Calculated properties

SmAlO3 (Pnma); DFT (r2SCAN) (remark: 4f levels left out); theoretical smallest direct band-gap energy E$_g$,dir: 5.13 eV
orthorhombic disilver sulfate; HSE06+D3; theoretical smallest direct band-gap energy E$_g$,dir: 3.32 eV